Computed values

According to DFT-PBEsol, Hf6Ta2Si2GeC (C2) has a cell volume per atom of 16.7 Å³ per atom.
According to r²SCAN+rVV10, HfZr2S3Se3 (R3) (remark: doubtful: it includes the strain energy of another functional's geometry) has a formation enthalpy of -1.72 eV atom⁻¹.
At the DFT-HSE06 level, the (110) surface of ScHfZn2 (Fm-3m) (9.3 Å film) (remark: doubtful: it includes the strain energy of another functional's geometry) shows a surface energy γ of 1.65 J/m^2.
At the DFT-r2SCAN level, an Al atom occupying a Zn lattice site in Y2NiZnO6 (R-3) (substituted fraction x = 1/4) shows a net spin magnetic moment per cell of 1 μ_B and a highest spin magnetic moment among all atomic sites of 0.374 μ_B.
According to DFT-HSE06, the (10-10) facet of CaMgAl (P-62m) (20.3 Å thick) (remark: doubtful) has a density of states within about 0.2 eV of the Fermi energy of 0.492 states/eV per atom.
According to mTASK, a nanosheet of TiSnS3Se (Pm) (thickness of 2 layers) (remark: doubtful) has a valence band maximum below the vacuum level of 6.28 eV.
According to r²SCAN+D3(BJ), a Br atom occupying an I lattice site in a sheet of CaTlTeI (substituted fraction x = 1/9) (remark: doubtful) has a CBM depth below vacuum of 3.47 eV.
According to HSE06+D3(BJ), a neutral As vacancy in AsP (P3m1) (36-atom cell) has a density of states within about 0.4 eV of the Fermi energy of 0.179 states/eV per atom.
At the DFT-HSE06 level, H substituting for O (site 2 of 2) in PdSO4 (C2/c) (1 in 32) shows a theoretical energy gap between occupied and unoccupied states of 2.194 eV, a net spin magnetic moment per cell of 1 μ_B and a highest spin magnetic moment among all atomic sites of 0.476 μ_B.
At the HISS level, Zr4TiZn (Cmmm) shows a theoretical bandgap energy of 0.00 eV.
At the N12 level, a Bi atom occupying a Te lattice site (site 4 of 4) in Cd5HgS2Te4 (P3m1) (substituted fraction x = 1/12) (remark: doubtful: the moment doesn't fit the electron count, so bands are partly filled on this k-mesh) shows a net spin magnetic moment per cell of 0.555 μ_B and a highest spin magnetic moment among all atomic sites of 0.112 μ_B.
At the DFT-r2SCAN level, the (10-10) surface of WCo (R-3m) (5.4 Å film) shows a work function of 4.55 eV.
According to r²SCAN+rVV10, the neutral B vacancy in ScCuB (Cmcm) (vs. pure elements, 30 atoms/cell) (remark: doubtful: it includes the strain energy of another functional's geometry) has a defect formation enthalpy ΔHf of 2.71 eV.
According to BEEF-vdW, an As atom occupying a Rh lattice site in WRh3 (P6_3/mmc) (substituted fraction x = 1/18) has a density of states within about 0.4 eV of the Fermi energy of 0.833 states/eV per atom.
According to TM, a Ge atom occupying an O lattice site (2-fold site) in CuSiO3 (Pmma) (substituted fraction x = 1/24) (remark: not the ground state; doubtful: the moment doesn't fit the electron count, so bands are partly filled on this k-mesh) has a net spin magnetic moment per cell of 5.596 μ_B and a highest spin magnetic moment among all atomic sites of 0.667 μ_B.
According to DFT-r2SCAN, Sb2S2Te (R3m) has a hole effective mass mh* harmonically averaged over directions of 0.308 m_e.
At the DFT-PBEsol level, a Pt atom occupying an Au lattice site (next to 2 Au and 10 Ni) in Ni13Au3 (Amm2) (substituted fraction x = 1/6) shows a density of states within about 0.4 eV of the Fermi energy of 1.488 states/eV per atom, a net spin magnetic moment per cell of 15.95 μ_B and a highest spin magnetic moment among all atomic sites of 0.692 μ_B.
At the PET-OMat-S (machine-learned potential) level, the neutral Al vacancy (site 5 of 5) in Ga2Al5P4As3 (P1) (vs. pure elements, 28 atoms/cell) shows a defect formation enthalpy ΔHf of 4.90 eV.
At the DFT-r2SCAN level, a Ga atom occupying a Cu lattice site in chalcopyrite CuBSe2 (substituted fraction x = 1/8) shows a ΔE_sub of 2.61 eV.
According to DFT-r2SCAN, a nanosheet of Cu2MoSe4 (I-42m) (layer number N = 1) has a valence band maximum below the vacuum level of 5.44 eV.
According to DFT-HSE06, the (101) facet of Y2Sc4Sn3O2 (I4/mmm) (4.3 Å thick) has a theoretical bandgap energy of 0.00 eV.
According to HSE06+D3, a nanosheet of Hf2TiS5Se (Cm) (layer number N = 1) has an average nearest-neighbor distance of 2.487 Å, a thickness excluding van der Waals radii of 3.055 Å, an a-axis lattice constant of 3.574 Å and a unit-cell parameter b of 18.55 Å.
According to r²SCAN+D4, LuS2 (C2/m) has a cell volume per atom of 21.4 Å³ per atom.
At the DFT-PBEsol level, a (110) film of Ca4ZrPd5 (about 10 Å thick ({110} on the underlying cubic axes), with La for the outermost Ca) shows an average nearest-neighbor distance of 2.842 Å, a thickness excluding van der Waals radii of 7.862 Å and a nearest-neighbor distance between a substituted site and the rest of the film of 2.882 Å.